Simulation summary

At the GGA-PBEsol level, AuCu3-type ScIn3 (Pm-3m) (r2SCAN structure) shows a ρ₀λ product (constant mean free path approximation) of 10.8 ×10⁻¹⁶ Ω m².